First-principles data

InN (space group F4̄3m) was studied in PET-MAD-S 1.6 (machine-learned potential), where its modulus of rigidity (Hill average) equals 53.19 GPa, its E_VRH equals 141.5 GPa, its elastic modulus C11 equals 174.8 GPa, its elastic modulus C12 equals 120.4 GPa, its elastic modulus C44 equals 83.15 GPa and its Voigt-Reuss-Hill Poisson ratio ν_VRH equals 0.330.